First-principles data

Compound  Space group  Case  Method  Remark  Result
tetragonal Cu1 In3 Sb2 Te2  P4̄m2, No. 115  uniaxial strain ε = -1% along [100]  PET-OMAD-S (machine-learned potential)  -  strain energy Es 0.512 meV per atom; σ_uniaxial (tensile > 0) -0.514 GPa
Na  Im-3m  -2.25% biaxial strain in the (111) plane  PBEsol  doubtful: the k-mesh, or the interpolation on it, may be too coarse  strain energy Es 1.438 meV per atom
BaPt2As  I-42d  -3% uniaxial strain along [110]  HISS  -  strain energy Es 2.436 meV per atom; σ_uniaxial (tensile > 0) -0.953 GPa
trigonal Mg1 Se2 Zn1  P3m1, No. 156  uniaxial ε_[0001] = -3%, ε⊥ = 0  r2SCAN  -  strain energy Es 7.226 meV per atom; σ_uniaxial (tensile > 0) -3.107 GPa